Computed values

LiAg2SbS3 in Cc
functional: HSE06
computed band gap: 2.28 eV

Pt2CoGa in P4/mmm
functional: r²SCAN
density ρ: 15.34 g/cm3
energy of cohesion: 5.14 eV atom⁻¹
electronic density of states at the Fermi level N(E_F): 0.45 per eV per atom

AgInP2Se6 in P-31c
functional: r2SCAN+rVV10
density ρ: 5.14 g/cm3
formation energy ΔE_cp relative to the most competing phases: -21 meV atom⁻¹
energy of cohesion: 3.23 eV atom⁻¹

FeCoP in F-43m
functional: r²SCAN
formation energy: -0.26 eV atom⁻¹

NaCuS in P4/nmm
functional: r²SCAN
density ρ: 3.96 g/cm3
formation energy ΔE_cp relative to the most competing phases: 46 meV atom⁻¹
energy of cohesion: 3.40 eV atom⁻¹

Mn5SiC in Cmcm
functional: r²SCAN
computed band gap: 0.00 eV

B4PS3 in P2/m
functional: HSE06
net magnetization: 0.00 μ_B/atom

hexagonal sodium phosphide
functional: LAK
computed band gap: 1.41 eV

RaCuO2I in Cmcm
functional: HSE06
net magnetization: 0.00 μ_B/atom

HfNb2B4 in Immm
functional: r²SCAN
density ρ: 8.99 g/cm3
formation energy ΔE_cp relative to the most competing phases: 12 meV atom⁻¹
energy of cohesion: 7.22 eV atom⁻¹
electronic density of states at the Fermi level N(E_F): 0.14 per eV per atom

NaBeAs in P63/mmc
functional: r²SCAN
density ρ: 3.17 g/cm3
formation energy ΔE_cp relative to the most competing phases: -126 meV atom⁻¹
energy of cohesion: 3.12 eV atom⁻¹
experiment: density 3.16 g/cm³ (Ni2In type, directly measured density)

Cs3NiO2(CO3) in P-1
functional: r2SCAN+U
remark: the magnetic order is undecided
maximum local magnetic moment: 0.84 Bohr magnetons
saturation magnetisation μ_0M_s: 0.05 T
energy of the lowest non-ferromagnetic order relative to the ferromagnetic state: 0.0 meV per magnetic atom